Simulation summary

crystal	case	theory	remark	result
a bilayer of GaSe-type Ga2SSe (S-Ga-Ga-Se from the bottom) on GaSe-type Ga2SSe (Se-Ga-Ga-S from the bottom) in AbbA CbbC stacking	sites lettered from the bottom, anions in capitals	optB86b-vdW	not checked against measurements	interlayer shear mode frequency in the rigid-layer approximation 16.3 cm⁻¹; layer-breathing mode (LBM) frequency for rigid layers 26.5 cm⁻¹
interstitial Mg in amorphous Ga2O3	midgap Fermi level	r2SCAN	not checked against measurements; a learned potential made the glass	charge state with the lowest formation energy 2 e